Simulation summary

the elementary step CH3CHCH2* + * → CH3CHCH* + H* on CoSi2(111) with Si termination was studied in harmonic transition-state theory on optB88-vdW//rev-vdW-DF2 (remark: the same calculation in rev-vdW-DF2 missed its lab check on barriers; the saddle has no imaginary mode on a rigid slab), where its log10 k_fwd (s⁻¹) at 200 °C equals 6.5, its log10 k_fwd (s⁻¹) at 300 °C equals 7.6, its log10 k_fwd (s⁻¹) at 400 °C equals 8.3, its log10 of the reverse rate coefficient in s⁻¹ per surface site at 300 °C, for unit coverages of the reacting species equals 3.8 and its log10 of the reactive sticking probability at 300 °C equals -5.9.

the reaction Ru(PhEt)* → Ru* + PhEt* on Ru(10-11) (PhEt: ethylbenzene) was studied in harmonic transition-state theory on RPBE//rev-vdW-DF2 (remark: close to its periodic image, so may depend on the cell's size; DFT didn't follow the whole path), where its log10 k_fwd (s⁻¹) at 200 °C equals -5.1, its log10 k_fwd (s⁻¹) at 300 °C equals -2.1, its log10 k_fwd (s⁻¹) at 400 °C equals -0.1 and its log10 of the reverse rate coefficient in s⁻¹ per surface site at 300 °C, for unit coverages of the reacting species equals 0.4.

Within harmonic transition-state theory on r2SCAN+rVV10//rev-vdW-DF2, the dissociation of adsorbed SiHI into adsorbed SiH and I on the Ni/Si-terminated NiSi(111) surface (remark: the same calculation in rev-vdW-DF2 missed its lab check on barriers) is found to have a log10 k_fwd (s⁻¹) at 200 °C of 9.1, a log10 k_fwd (s⁻¹) at 300 °C of 9.8, a log10 k_fwd (s⁻¹) at 400 °C of 10.2 and a log10 of the reverse rate coefficient in s⁻¹ per surface site at 300 °C, for unit coverages of the reacting species of -0.3.

Within harmonic transition-state theory on rev-vdW-DF2, W(CH2)(CH3)* → W(CH3)* + CH2* on W(110) (remark: this method missed its lab check on barriers) is found to have a log10 k_fwd (s⁻¹) at 200 °C of 8.0, a log10 k_fwd (s⁻¹) at 300 °C of 9.2, a log10 k_fwd (s⁻¹) at 400 °C of 10.0 and a log10 of the reverse rate coefficient in s⁻¹ per surface site at 300 °C, for unit coverages of the reacting species of 8.1.

*CH2C(C)CH → *CH2CC + *CH on the Al-terminated (100) facet of RuAl was studied in harmonic transition-state theory on r2SCAN+rVV10//rev-vdW-DF2 (remark: the same calculation in rev-vdW-DF2 missed its lab check on barriers), where its log10 k_fwd (s⁻¹) at 200 °C equals 2.0, its log10 k_fwd (s⁻¹) at 300 °C equals 4.1, its log10 k_fwd (s⁻¹) at 400 °C equals 5.7 and its log10 of the reverse rate coefficient in s⁻¹ per surface site at 300 °C, for unit coverages of the reacting species equals 4.6.

RhO(chd)* dissociation to RhO* + chd* on the (211) surface of rhodium (chd: 1,3-cyclohexadiene) was studied in harmonic transition-state theory on rev-vdW-DF2 (remark: this method missed its lab check on barriers; the barrier may be too low, as DFT didn't follow the whole path), where its log10 k_fwd (s⁻¹) at 200 °C equals 11.2, its log10 k_fwd (s⁻¹) at 300 °C equals 11.4, its log10 k_fwd (s⁻¹) at 400 °C equals 11.6 and its log10 of the reverse rate coefficient in s⁻¹ per surface site at 300 °C, for unit coverages of the reacting species equals 6.6.

Within harmonic transition-state theory on optB88-vdW//rev-vdW-DF2, the reaction HCN* → CH* + N* on Si-terminated Mo3Si(110) (remark: the same calculation in rev-vdW-DF2 missed its lab check on barriers) is found to have a log10 k_fwd (s⁻¹) at 200 °C of 4.5, a log10 k_fwd (s⁻¹) at 300 °C of 6.0, a log10 k_fwd (s⁻¹) at 400 °C of 7.1, a log10 of the reverse rate coefficient in s⁻¹ per surface site at 300 °C, for unit coverages of the reacting species of 5.5 and a log10 of the reactive sticking probability at 300 °C of 0.0.

Within harmonic transition-state theory on rev-vdW-DF2, the reaction Ni(CH2CHCH2)(Cp)* → Ni(cyclo[CCHCHCHCH])(CH2CHCH2)* + H* on Al/Ni-terminated NiAl(110) precovered with 12.8 Al per nm² (0.94 nm² of surface per periodic cell) (remark: this method missed its lab check on clean surfaces' barriers) is found to have a log10 k_fwd (s⁻¹) at 200 °C of 2.5, a log10 k_fwd (s⁻¹) at 300 °C of 4.3, a log10 k_fwd (s⁻¹) at 400 °C of 5.6 and a log10 of the reactive sticking probability at 300 °C of -6.6.

Within harmonic transition-state theory on optB88-vdW//rev-vdW-DF2, the dissociation of adsorbed OH into adsorbed H and O on Mo(321) (remark: the same calculation in rev-vdW-DF2 missed its lab check on barriers) is found to have a log10 k_fwd (s⁻¹) at 200 °C of 5.0, a log10 k_fwd (s⁻¹) at 300 °C of 6.4, a log10 k_fwd (s⁻¹) at 400 °C of 7.3 and a log10 of the reverse rate coefficient in s⁻¹ per surface site at 300 °C, for unit coverages of the reacting species of -1.1.

Within harmonic transition-state theory on rev-vdW-DF2, CHCHCHCH* → CHCHCCH* + H* on the Si-terminated (10-11) surface of hexagonal MoSi2 (remark: this method missed its lab check on barriers) is found to have a log10 k_fwd (s⁻¹) at 200 °C of 6.1, a log10 k_fwd (s⁻¹) at 300 °C of 7.4, a log10 k_fwd (s⁻¹) at 400 °C of 8.3 and a log10 of the reverse rate coefficient in s⁻¹ per surface site at 300 °C, for unit coverages of the reacting species of 3.5.

Within harmonic transition-state theory on optB88-vdW//rev-vdW-DF2, the reaction Ti(CH3)F3* + H* → TiF3* + CH4* on Al-terminated γ-TiAl(110) (remark: the same calculation in rev-vdW-DF2 missed its lab check on barriers; a much lower path may exist) is found to have a log10 of the forward rate constant in s⁻¹ at 200 °C, per site at unit coverages of -0.9, a log10 of the forward rate constant in s⁻¹ at 300 °C, per site at unit coverages of 1.7, a log10 of the forward rate constant in s⁻¹ at 400 °C, per site at unit coverages of 3.5 and a log10 of the reverse rate coefficient in s⁻¹ per surface site at 300 °C, for unit coverages of the reacting species of 3.8.

the reaction Al(CH3)3F* → Al(CH3)3* + F* on Al/Ir-terminated IrAl(110) was studied in harmonic transition-state theory on rev-vdW-DF2 (remark: this method missed its lab check on barriers), where its log10 k_fwd (s⁻¹) at 200 °C equals -5.2, its log10 k_fwd (s⁻¹) at 300 °C equals -1.9 and its log10 k_fwd (s⁻¹) at 400 °C equals 0.4.

Within harmonic transition-state theory on r2SCAN+rVV10//rev-vdW-DF2, the SiH3CH3* → CH3* + SiH3* step on Si-terminated RhSi(011), MnP prototype, with b < a < c (remark: the same calculation in rev-vdW-DF2 missed its lab check on barriers) is found to have a log10 k_fwd (s⁻¹) at 200 °C of -8.4, a log10 k_fwd (s⁻¹) at 300 °C of -4.7, a log10 k_fwd (s⁻¹) at 400 °C of -2.1, a log10 of the reverse rate coefficient in s⁻¹ per surface site at 300 °C, for unit coverages of the reacting species of -14.5 and a log10 of the reactive sticking probability at 300 °C of -15.5.

the reaction Ti(N(CH3)2)2(NH3)Cl* → Ti(N(CH3)2)2Cl* + NH3* on N/Ti-terminated TiN(100) was studied in harmonic transition-state theory on optB88-vdW//rev-vdW-DF2 (remark: the same calculation in rev-vdW-DF2 missed its lab check on barriers; no saddle was found on the path), where its log10 k_fwd (s⁻¹) at 200 °C equals 9.2, its log10 k_fwd (s⁻¹) at 300 °C equals 9.9, its log10 k_fwd (s⁻¹) at 400 °C equals 10.4 and its log10 of the reverse rate coefficient in s⁻¹ per surface site at 300 °C, for unit coverages of the reacting species equals 9.3.

the elementary step MoO(NH2)* → Mo(NH)(OH)* on β-Mo2N(001) with Mo/N termination was studied in harmonic transition-state theory on RPBE//rev-vdW-DF2 (remark: a much lower path may exist), where its log10 k_fwd (s⁻¹) at 200 °C equals -14.4, its log10 k_fwd (s⁻¹) at 300 °C equals -9.6, its log10 k_fwd (s⁻¹) at 400 °C equals -6.3 and its decadic logarithm of the backward rate coefficient in s⁻¹ at 300 °C equals -4.9.

the reaction CH3C(CH2)N* + O* → CH3C(CH)N* + OH* on the Ni(111) surface was studied in harmonic transition-state theory on optB88-vdW//rev-vdW-DF2 (remark: the same calculation in rev-vdW-DF2 missed its lab check on barriers), where its log10 of the forward rate constant in s⁻¹ at 200 °C, per site at unit coverages equals 0.3, its log10 of the forward rate constant in s⁻¹ at 300 °C, per site at unit coverages equals 2.6, its log10 of the forward rate constant in s⁻¹ at 400 °C, per site at unit coverages equals 4.2 and its log10 of the reverse rate coefficient in s⁻¹ per surface site at 300 °C, for unit coverages of the reacting species equals 4.2.

Within harmonic transition-state theory on r2SCAN+rVV10//rev-vdW-DF2, SiBrI* → SiBr* + I* on the Si/Ti-terminated C54-TiSi2(131) surface (lattice parameters a < b < c) (remark: the same calculation in rev-vdW-DF2 missed its lab check on barriers; a bond is so stretched that an adsorbate may be little more than its pieces; a lower path, on which other bonds change too, may exist; the barrier may be far too high, as the path may not begin at the reactant's lowest pose; the path may not begin at the reactant's pose) is found to have a log10 k_fwd (s⁻¹) at 200 °C of -1.1, a log10 k_fwd (s⁻¹) at 300 °C of 1.4 and a log10 k_fwd (s⁻¹) at 400 °C of 3.1.

Within harmonic transition-state theory on RPBE//rev-vdW-DF2, the decomposition of surface-bound SiHF2 to surface-bound SiHF and fluorine adatom on Ir(211) is found to have a log10 k_fwd (s⁻¹) at 200 °C of 2.3, a log10 k_fwd (s⁻¹) at 300 °C of 4.1, a log10 k_fwd (s⁻¹) at 400 °C of 5.4 and a log10 of the reverse rate coefficient in s⁻¹ per surface site at 300 °C, for unit coverages of the reacting species of 7.7.

the reaction CH2C(CH2)NCHC* → CH2C(CH2)N* + CHC* on Ni-terminated δ-Ni2Si(100) (axes b < a < c) was studied in harmonic transition-state theory on RPBE//rev-vdW-DF2 (remark: the surface itself rearranges), where its log10 k_fwd (s⁻¹) at 200 °C equals 1.6, its log10 k_fwd (s⁻¹) at 300 °C equals 3.7 and its log10 k_fwd (s⁻¹) at 400 °C equals 5.2.

the elementary step CH3NH2* + * → CH3NH* + H* on Al3Ti(110) with Al termination was studied in harmonic transition-state theory on RPBE//rev-vdW-DF2, where its log10 k_fwd (s⁻¹) at 200 °C equals 1.3, its log10 k_fwd (s⁻¹) at 300 °C equals 3.4, its log10 k_fwd (s⁻¹) at 400 °C equals 4.9, its log10 of the reverse rate coefficient in s⁻¹ per surface site at 300 °C, for unit coverages of the reacting species equals 2.2 and its log10 of the reactive sticking probability at 300 °C equals -8.7.

Within harmonic transition-state theory on RPBE//rev-vdW-DF2, the reaction HCN* → CN* + H* on Al/Rh-terminated RhAl(110) is found to have a log10 k_fwd (s⁻¹) at 200 °C of 8.7, a log10 k_fwd (s⁻¹) at 300 °C of 9.7, a log10 k_fwd (s⁻¹) at 400 °C of 10.4, a log10 of the reverse rate coefficient in s⁻¹ per surface site at 300 °C, for unit coverages of the reacting species of 5.7 and a log10 of the reactive sticking probability at 300 °C of -2.5.

Within harmonic transition-state theory on RPBE//rev-vdW-DF2, the reaction Al(hfac)I2* → Al(hfac)I* + I* on Al-terminated θ-CuAl2(001) (hfac: hexafluoroacetylacetonate) (remark: an adsorbate has partly split; an earlier saddle may be higher) is found to have a log10 k_fwd (s⁻¹) at 200 °C of 13.0, a log10 k_fwd (s⁻¹) at 300 °C of 13.0 and a log10 k_fwd (s⁻¹) at 400 °C of 12.9.

the reaction CH3NCH2* → CH3NCH* + H* on Ru/Si-terminated CsCl-type RuSi(110) was studied in harmonic transition-state theory on rev-vdW-DF2 (remark: this method missed its lab check on barriers), where its log10 k_fwd (s⁻¹) at 200 °C equals 8.7, its log10 k_fwd (s⁻¹) at 300 °C equals 9.6, its log10 k_fwd (s⁻¹) at 400 °C equals 10.2, its log10 of the reverse rate coefficient in s⁻¹ per surface site at 300 °C, for unit coverages of the reacting species equals 8.0 and its log10 of the reactive sticking probability at 300 °C equals 0.0.

Within harmonic transition-state theory on optB88-vdW//rev-vdW-DF2, the dissociation of adsorbed CH3CH(CH3)NCHCNCH(CH3)CH3 into adsorbed CH3CH(CH3)NCCHNC(CH3)CH3 and H on the Co/Si-terminated CoSi(100) surface (remark: the same calculation in rev-vdW-DF2 missed its lab check on barriers) is found to have a log10 k_fwd (s⁻¹) at 200 °C of 3.6, a log10 k_fwd (s⁻¹) at 300 °C of 5.1, a log10 k_fwd (s⁻¹) at 400 °C of 6.2 and a log10 of the reverse rate coefficient in s⁻¹ per surface site at 300 °C, for unit coverages of the reacting species of 9.3.